Computed values

1. amorphous Al3O3N, reaction Al-O + H2O → Al-OH + H-O of one molecule with one Al-O bond, at one 1.85 Å bond picked for a low transition state, with the attacked Al bonded to 4 O and 1 N, and the leaving O to 3 Al at angles of 132° and 139° to the bond: PBE0-D3(BJ) on r2SCAN+rVV10 geometries (remark: barely checked against measurements; a learned potential made the glass; other bonds change too; probably about 0.2 eV too low, to judge by coupled cluster on molecules; the search is unsure in glasses with a metal; includes the molecule's move from another atom, where it may react more easily; a higher saddle may lie on the way) reaction barrier measured from the molecule's most stable state beside the bond 0.16 eV
2. SiOCN (amorphous, 11 at% H, model formula Si40O40N18C10H14), reaction Si-O + HF → Si-F + H-O of one molecule with one Si-O bond, for cleavage of one 1.63 Å bond selected for a low transition-state energy, where the attacked Si has 4 O neighbors and the departing O has 2 Si neighbors, with an Si–O–Si angle of 144°: rev-vdW-DF2 on r2SCAN+rVV10 geometries (remark: not checked against measurements; the glass is a bond-switching model) insertion energy of the intact molecule from the gas phase to a site beside the bond in the empty glass -0.52 eV
3. wurtzite-phase Al0.67Sc0.33N(0001) layer between two aluminum (111) contacts held at the same potential, 8 cation planes thick, ordered alloy with zigzag chains of the rarer cation, fcc Al strained to fit the film, abrupt single-domain model, with 1 N added for each outermost cation at its top interface, polarized toward the top interface: RPBE on r2SCAN+rVV10 geometries (remark: not checked against measurements; an electrode reconstructed; a band edge is near the Fermi level in r2SCAN+rVV10, so carriers may spill into the film) electric field in the film perpendicular to the interfaces (positive in the polarisation direction) -3.7 MV/cm
4. TiAl3 (titanium trialuminide) in I4/mmm, O interstitial (O_{i}), another low-lying interstitial site, oxygen adjacent to 1 titanium and 4 aluminum atoms, 1.83 Å from the nearest titanium position in the perfect crystal: r2SCAN+rVV10 on rescaled r2SCAN geometries (remark: not checked against measurements) energy relative to the most stable r2SCAN site (O with 3 Al and 2 Ti neighbors) excluding zero-point energy 0.02 eV
5. H2O adsorbate on α-quartz SiO2(0001) with 9.7 F atoms nm⁻², molecular adsorbate, areal density 0.70 nm⁻²: r2SCAN+rVV10 surface deformation energy 0.09 eV, energy cost of distorting the adsorbate from its free geometry to its adsorbed geometry 0.01 eV, interaction energy between the deformed adsorbate and the deformed surface -0.46 eV, E_ads,nl (nonlocal dispersion part of the adsorption energy) -0.09 eV, change in zero-point energy upon adsorption 0.07 eV, highest harmonic wavenumber of the adsorbate 3893 cm-1
6. amorphous HfO2 with 6.7 OH/nm², reaction [C4H9S]* + MoO2Cl2 → Cl* + [C4H9S]MoO2Cl at a full inhibitor layer of butanethiol (bound by BuSH + OH* → C4H9S* + H2O; 3.3 per nm²), 1.19 nm² periodic slab model: HSE06-D3(BJ)//r2SCAN+rVV10 (remark: not checked against measurements; one patch of a glass that a learned potential made; the separated products may be too high) ΔEr for non-interacting reactants going to non-interacting products -0.23 eV
7. otherwise H-covered Si(001)-2×1 with rebonded SB steps, reaction H2O(g) → OH* + H* (dissociative adsorption) at the two atoms of the upper terrace's last dimer (bare Si and bare Si), 4.73 nm² cell: r2SCAN+rVV10 difference in zero-point energy between the transition state and the adsorbed state -0.15 eV, ZPE correction to the transition state energy, referenced to the separated reactants -0.05 eV, zero-point vibrational contribution to ΔE_ads in the pre-reaction state 0.09 eV, ZPE(product) − ZPE(separated reactants) 0.01 eV
8. single gas-phase pair of neutral Na and Zn atoms, lowest electronic state found, head-on collision, vs. center-of-mass energy: scalar-relativistic MP2 (remark: not checked against measurements) distance of closest approach at 1000 eV 0.4328 Å, distance of closest approach at 3000 eV 0.2852 Å
9. Si0.5Ge0.5(100), with OH on each dimer's Si and H on its Ge, on alternate sides of the row, band of the Si-O stretch of OH bonded to Si (mixed with the bend of OH bonded to Si; motion of the slab's own bonds; the lower in wavenumber of 2 such; 4 modes per cell), slab model with a cell area of 1.2 nm²: r2SCAN+rVV10 (remark: one random arrangement of the alloy) ω_harm (intensity-weighted mean) 809 cm-1, harmonic wavenumber after deuteration (H → D) 749 cm-1
10. incoming H atom adsorbed on Mo(110) with 5.3 Cl per nm² already on the surface, periodic surface cell of 1.12 square nanometres: rev-vdW-DF2 (remark: this method missed its lab check on clean surfaces) formation energy with H2(g) as the reference state -0.58 eV, E_ads − E_ads(clean surface), positive if weaker 0.13 eV
11. amorphous multicomponent oxide with In, Ga and Zn cations in a mole ratio of 10:1:1, O atom (bonded to 3 In and 1 Zn at 2.01 to 2.16 Å), quenched structure 1, no defects: r²SCAN (remark: such values missed their lab check; a learned potential made the glass) ¹⁷O C_Q 3.09 MHz, quadrupole asymmetry parameter η 0.45
12. hydrogen interstitial (H_i) in amorphous Ga-Zn oxide with Ga:Zn = 2:1, q = -1, d(H–Ga) = 1.54 Å, d_min(H···O) = 2.46 Å: r²SCAN (remark: a learned potential made the glass; this method's wavenumbers just missed their lab check) top harmonic frequency among the H vibrations 2024 cm-1, net charge on H by Bader partitioning -0.39 e
13. clean copper (111) surface, reaction RuO4 → RuO3* + O* at a full inhibitor layer of 1,2,4-triazole (bound by triazole → C2H2N3* + ½ H2; 5.4 per nm²), less one molecule per cell,, 1.48 nm² periodic slab model: rev-vdW-DF2//r2SCAN+rVV10 (remark: not checked against measurements; an unconfirmed saddle; the inhibitors move aside, over an unknown barrier) ΔE‡ relative to the separated reactants -1.27 eV, activation energy from the adsorbed state 1.01 eV, inhibitor-induced shift in transition-state energy (inhibited minus uninhibited surface, each at its best site) 0.52 eV
14. cleavage of hydrogen from surface-bound CH2C, with CHC and H both staying adsorbed, on θ-CuAl2(001) terminated by aluminum: harmonic transition-state theory on r2SCAN+rVV10//rev-vdW-DF2 (remark: the same calculation in rev-vdW-DF2 missed its lab check on barriers; the surface itself rearranges) log10 of the site-normalized backward rate constant in s⁻¹ at unit coverages, 300 °C 8.4
15. SiI2 on Si-terminated RhSi(011) in the MnP structure, indexed with b < a < c: rev-vdW-DF2 (remark: some starts fell apart, so it may be short-lived) change in zero-point energy upon adsorption 0.03 eV, Bader charge on the adsorbate (net) 0.22 e, ΔΦ_ads at an area of 1.58 nm² per adsorbate -0.09 eV, highest harmonic vibrational frequency of the adsorbate 359 cm-1
16. SnO2 (P42/mnm) at a substitutional Mo doping level of 8.6×10²⁰/cm³ (3.12% of Sn positions), neutral dopants on a regular lattice, r2SCAN cell of the dopant-free crystal, SOC off: LAK on r2SCAN geometries (remark: not checked against measurements) mean energy of the lowest minority-spin Mo d level in the conduction band (above the valence band edge) 4.05 eV, bottom of the lowest minority-spin Mo d level in the conduction band (above the valence band edge) 3.94 eV, top of the lowest minority-spin Mo d level in the conduction band (above the valence band edge) 4.22 eV, filling of the lowest minority-spin Mo d level in the conduction band 0.0 %, share on Mo of the lowest minority-spin Mo d level in the conduction band 68 %